DFT results

Calculations on the (10-11) face of ScHf2Ni9 (#166) (no spin) with DFT-PBEsol yield a surface energy of 2.56 J/m2.
Calculations on Ti5Co8Rh2In5 (#87) with DFT-r2SCAN yield a largest atomic moment of 1.42 μB, a magnetisation of 0.00 T, a size of the spin polarisation at Fermi level of 0.00 % and a lead of parallel spins over the best other order of -37 meV per magnetic atom.
Calculations on V6BiP (#210) with DFT-r2SCAN yield a density of 8.15 g/cm³, an energy above competing phases of 92 meV/atom, a cohesive energy of 4.51 eV/atom and a states at Fermi level of 0.39 per eV per atom.
Calculations on CdAlGeAs3 (#4) with r²SCAN+rVV10 yield a magnetic moment of 0.00 μB/atom.
With r²SCAN+rVV10, we obtain for VSb3S6 (#11) a theoretical band gap of 0.35 eV.
With DFT-r2SCAN, we obtain for Fe5Co4Sn (#166) a formation energy of -0.11 eV/atom.
With DFT-r2SCAN, we obtain for Ge4O7 (#14) a formation energy of -1.71 eV/atom.
Calculations on MgAlSiN3 (#9) with DFT-HSE06 yield a volume of 10.5 Å³/atom.